First-principles data

formula; system; theory; remark; segregation energy from its most stable site in bulk Mo (negative if bound) [eV]
interstitial C atom at the 48.9° asymmetric Σ51 grain boundary (1 -4 0)/(-10 -2 7) of bcc Mo; position 90 in the MLIP stability order of 123 sites (most stable = 1), coverage of 0.81 solute atoms per nm²; RPBE; not checked against measurements; -0.38